Pd2SeS3 (P21) (-0.8% biaxial strain in the (001) plane) was studied in DFT-LDA, where its calculated bandgap energy equals 0.0 eV.